G0W0@ωB97X-D3(BJ)//ωB97X-D3(BJ) predicts that gaseous Ru(acac)2 (name: bis(acetylacetonato)ruthenium) (remark: not checked against measurements) has a binding energy of occupied level 31, counted from the highest, with levels of like energy grouped of 23.8 eV, a binding energy of occupied level 32, counted from the highest, with levels of like energy grouped of 24.5 eV and a binding energy of occupied level 33, counted from the highest, with levels of like energy grouped of 31.3 eV.